{"formula": "monoclinic (P21/c) Hf0.25Zr0.75O2 with Ba on 6.25% of the cation sites and compensating vacancies on 3.12% of the O sites", "case": "stress-free, one quasi-random Zr23Hf7Ba2O62 cell", "xc": "LDA", "mean static permittivity (at fixed strain)": 19.4, "lowest principal static permittivity (at fixed strain)": 16.0, "middle principal static permittivity (at fixed strain)": 20.8, "highest principal static permittivity (at fixed strain)": 21.4}
{"formula": "a-InGaZnO₄ at a low density of 5.24 g/cm³", "case": "Zn atom (bonded to 4 O; 2.41 Å from the defect) at interstitial H (charge +1; as a hydroxyl; nearest metals Zn at 2.4 Å, Zn at 2.4 Å, In at 2.7 Å, In at 2.7 Å and In at 2.7 Å)", "xc": "r2SCAN", "remark": "such values missed their lab check; a learned potential made the glass", "quadrupole coupling C_Q of ⁶⁷Zn [MHz]": 18.9, "field-gradient asymmetry η": 0.76}
{"formula": "wurtzite AlN with Sc on 25% of the cation sites", "case": "(0001) film at +1% biaxial strain, one quasi-random Al36Sc12N48 cell, single domain", "xc": "PBEsol", "remark": "not checked against measurements", "piezoelectric constant d33,f of a clamped film (along its normal) [pm/V]": 13.73}
{"formula": "the gas-phase ion-pair formation e⁻ + HCOCl → HCO⁺ + Cl⁻ + e⁻", "xc": "B2GP-PLYP-D3(BJ)//ωB97X-D3(BJ)", "remark": "not checked against measurements", "thermochemical threshold energy at 0 K [eV]": 8.10}
{"formula": "α-quartz GeO₂", "sg": "P3₁21, no. 152", "case": "substitutional N on the O site, ground-state structure at each charge state q", "xc": "HSE06", "remark": "the supercell may bias an open shell's anisotropy; not checked against measurements", "transition level above the valence band top at a hydrostatic volume change of -1.5% (0/-1) [eV]": 3.529, "transition level above the valence band top at a hydrostatic volume change of +1.5% (0/-1) [eV]": 3.528, "transition level above the valence band top at -2% biaxial strain in the (001) plane (0/-1) [eV]": 3.518, "transition level above the valence band top at +2% biaxial strain in the (001) plane (0/-1) [eV]": 3.512, "transition level above the valence band top at -1% strain under uniaxial stress along [100] in the most favourable orientation (0/-1) [eV]": 3.531, "transition level above the valence band top at +1% strain under uniaxial stress along [100] in the most favourable orientation (0/-1) [eV]": 3.533}
{"formula": "4H-SiC", "sg": "P63mc", "case": "interstitial Au, net spin 0 μB at charge +1 and 1 μB at charge 0, in a metastable form at charge +1", "xc": "HSE06", "remark": "one charge is never the lowest (negative U); from an extrapolated curve; such barriers missed their lab check, and real ones can be far lower", "classical capture barrier from the configuration-coordinate curves (electron capture at charge +1) [eV]": 0.10}
{"formula": "methylated amorphous SiO2 (a model of SiOCH), with 2.8 Si-CH3 and 1.4 OH per nm²", "case": "reaction O-H* + HBpin → O-B(pin)* + H2 (HBpin = pinacolborane), 1.45 nm² cell, gas at 10 Pa", "xc": "transition-state theory on HSE06-D3(BJ)//r2SCAN+rVV10", "remark": "r2SCAN+rVV10 missed its lab check on sticking probabilities; one patch of a glass that a learned potential made; the slab may have a lower form", "log10 of the net rate per site in s⁻¹, ignoring competing reactions (150 °C)": -11.2, "log10 of the net rate per site in s⁻¹, ignoring competing reactions (250 °C)": -9.2, "log10 of the net rate per site in s⁻¹, ignoring competing reactions (350 °C)": -7.9, "log10 of the net rate per site in s⁻¹, ignoring competing reactions (450 °C)": -6.9}
{"formula": "gas-phase dissociation GaMe(NHtBu) → GaMe + NHtBu", "xc": "B2GP-PLYP-D3(BJ)//ωB97X-D3(BJ)", "remark": "not checked against measurements", "bond dissociation energy at 0 K [eV]": 1.95}
{"formula": "cubic Cu", "sg": "Fm3̄m, no. 225", "case": "shear displacement of 1/6[112̄] across the (111) slip plane, εzz = −3% (z ∥ plane normal), enthalpy at the corresponding fixed σzz", "xc": "RPBE on r2SCAN geometries", "remark": "not checked against measurements", "unstable stacking fault energy (relaxed only along the normal) [mJ/m²]": 210, "fault energy after the whole slip (relaxed only along the normal) [mJ/m²]": 51.6}
{"formula": "monoclinic HfO₂ (1̄11) surface after fluorination (18.3 × 10¹⁴ F atoms/cm²)", "case": "surface Hf atom (bonded to 3 O and 4 F, and to O of the adsorbate; 2.2 Å below the adsorbate-free surface's top heavy atom) beside intact adsorbed RuO4, θ = 0.76 nm⁻²", "xc": "PBEsol ΔSCF on r2SCAN+rVV10 geometries", "remark": "its lab check passed, but had no case like this; the surface is metastable, as it has a lower form; a bond of the surface opens; less sure for a transition metal in a compound", "core-level Hf 4f7/2 binding-energy shift (relative to the substrate's own line) [eV]": 0.98}
{"formula": "near-interface nitrogen vacancy in the hBN/monolayer MoS₂ heterostructure", "case": "5.1 Å into the h-BN from interface 2, at a site bonded to 3 B", "xc": "HSE06+D3(BJ)", "remark": "one site in one model; shallow levels aren't counted", "stable charge across the gap of monolayer MoS2 [e]": 1}
{"formula": "gaseous tris(methylcyclopentadienyl)yttrium (Y(MeCp)3)", "case": "C atom (bonded to 3 H and C; one of 3 alike), molecule in isolation", "xc": "r2SCAN+rVV10", "bond length C-H [Å]": 1.09, "bond length C-C [Å]": 1.50}
{"formula": "rutile TiO₂ with 1 Ti replaced by Ge in a supercell of 8 formula units", "case": "vanishing stress tensor", "xc": "r2SCAN+rVV10", "remark": "not checked against measurements", "energy relative to 0.875 rutile TiO2 + 0.125 rutile GeO2 [meV per formula unit]": 30.5}
{"formula": "bixbyite In2O3", "sg": "Ia-3", "case": "interstitial Mg, charge +2, no free-carrier scattering, 1e20 defects/cm³, 300 K, relaxation-time approximation", "xc": "HSE06 (partly with r2SCAN force constants) + T-matrix and Boltzmann transport", "remark": "the same calculation in r2SCAN missed its lab check on dopants that give free carriers; the defect's scattering is probably a little low", "phonon frequency (below which 50% of the heat is carried) [THz]": 1.3, "phonon mean free path (below which 50% of the heat is carried) [nm]": 140}
{"formula": "gaseous WH2Cl3", "case": "name: trichlorodihydridotungsten", "xc": "ωB97M-V//ωB97X-D3(BJ)", "remark": "not checked against measurements; a structure keeps a stray imaginary mode", "vertical ionization energy [eV]": 8.55, "adiabatic ionization energy [eV]": 8.33, "vertical electron affinity [eV]": 1.76, "adiabatic electron affinity [eV]": 2.38}
{"formula": "gas-phase reaction Al(CH3CH(CH3)O)(N(CH3)2)2 → Al(CH3CH(CH2)O)(N(CH3)2) + HN(CH3)2", "xc": "transition-state theory on ωB97M-V//PBE0-D3(BJ) with Lindemann falloff", "remark": "this method missed its lab check on main-group rates; the saddle lies below the separated products", "log10 of the rate constant in s⁻¹ (300 °C, in 100 Pa of N2)": -2.8}
{"formula": "β-Si₃N₄(101̄0) with surface densities of 4.5 nm⁻² for NH₂ and 4.5 nm⁻² for NH", "case": "band of the symmetric N-H stretch of hydrogen-bonded NH2 bonded to Si (6 modes per cell), cell area 1.3 nm²", "xc": "HSE06-D3(BJ)", "remark": "such values missed their lab check in r2SCAN+rVV10", "harmonic wavenumber (intensity-weighted mean) [cm-1]": 3466}
{"formula": "w-InN", "case": "substitutional Ga on the In site, electrically neutral, 1x10^20 defects/cc", "xc": "r2SCAN + T-matrix and Boltzmann transport", "remark": "this method missed its lab check", "lattice thermal conductivity at 300 K (perpendicular to c) [W/(m K)]": 74.0, "lattice thermal conductivity at 300 K (along c) [W/(m K)]": 78.6}
{"formula": "isolated slab with 8 metal-atom layers built from bulk ferroelectric Pca21 ZrO₂ in the (111) orientation", "case": "polar axis along c, 4 H₂O adsorbed on each surface per 46 Å² cell", "xc": "r2SCAN+rVV10", "remark": "not checked against measurements", "mean bond length of O bound to 3 cations (at the polarization's positive face) [Å]": 2.12, "mean Bader charge of O bound to 3 cations (at the polarization's positive face) [e]": -1.32, "mean bond length of O bound to 4 cations (at the polarization's positive face) [Å]": 2.21, "mean Bader charge of O bound to 4 cations (at the polarization's positive face) [e]": -1.35, "mean bond length of OH bound to 1 cation (at the polarization's positive face) [Å]": 2.14, "mean Bader charge of OH bound to 1 cation (at the polarization's positive face) [e]": -0.71}
{"formula": "amorphous In-Ga-Zn-O (In:Ga:Zn = 4:2:3)", "case": "In atom (with a share of the trapped electrons; neighbours O at 2.11, 2.18, 2.35, 2.42 and 2.43 Å; nearest metal Ga at 2.90 Å; 1.76 Å from the defect) at an O vacancy (charge 0; the missing O was bonded to 2 In and 1 Ga; nearest metals Ga at 1.6 Å, In at 1.8 Å, In at 1.9 Å, In at 3.1 Å and Ga at 3.3 Å)", "xc": "LAK on r2SCAN geometries", "remark": "such values missed their lab check, which had only other elements; a learned potential made the glass", "quadrupole coupling C_Q of ¹¹⁵In [MHz]": -222, "field-gradient asymmetry η": 0.84}
{"formula": "Ni-site P at the [11̄0] symmetric tilt Σ3 (111) grain boundary in CsCl-type NiAl", "case": "1 solute atom per 0.57 nm²", "xc": "RPBE", "remark": "not checked against measurements", "Rice-Wang change in the work of separation per solute atom (negative if embrittling) (solute at its most stable site on either fracture surface) [eV]": -1.93}
{"formula": "bare Mo(110) versus methylated amorphous SiO₂ (a model of SiOCH), with 2.8 Si-CH₃ and 1.4 OH per nm²", "case": "initial uptake of tricarbonyl(trimethylenemethane)ruthenium after the inhibitor bis(dimethylamino)dimethylsilane (100 Pa; a layer with a one-molecule gap in each cell wherever it stays, which leaves SiOCH with none), gas-phase precursor at a pressure of 10 Pa", "xc": "transition-state theory on optB88-vdW//r2SCAN+rVV10 (no better than guessing on published processes)", "remark": "r2SCAN+rVV10 missed its lab check on sticking probabilities; first steps on ideal surfaces, not a film's selectivity; one patch of a glass that a learned potential made; the slab may have a lower form; this approach missed its lab check on selectivity; uptake on Mo(110) may be too high; uptake on SiOCH may be too low", "log10 of the uptake rate on Mo(110) over that on SiOCH (150 °C)": 8.2}
{"formula": "CH₃/MoSi₂(110) adlayer (tetragonal, Mo/Si-terminated substrate)", "case": "surface cell area 1.25 nm²", "xc": "r2SCAN+rVV10//rev-vdW-DF2", "remark": "not checked against measurements; the surface itself rearranges", "mean adsorption energy per adsorbate (negative if bound) (8.8 per nm²) [eV]": -1.76, "mean adsorption energy per adsorbate (negative if bound) (9.6 per nm²) [eV]": -1.69, "mean adsorption energy per adsorbate (negative if bound) (10.4 per nm²) [eV]": -1.57}
{"formula": "anatase TiO2 with 1 Nd for Ti and 1 F for O in 8 formula units", "case": "lowest arrangement found, stress-free, space group Cm", "xc": "r2SCAN+rVV10", "remark": "not checked against measurements", "shortest lattice constant [Å]": 3.769, "middle lattice constant [Å]": 3.784, "longest lattice constant [Å]": 10.283, "volume per formula unit [Å³]": 36.65, "largest displacement from an ideal site [Å]": 0.81}